Task: estimate the r2SCAN+rVV10 result for Ta_4 on bare Si(100)-p(2×2) featuring buckled surface dimers, no passivation (remark: this method missed its lab check; reactions weren't searched for, so a lower one may exist).
Answer: energy of the surface-bond-breaking configuration relative to the lowest-energy intact configuration 0.61 eV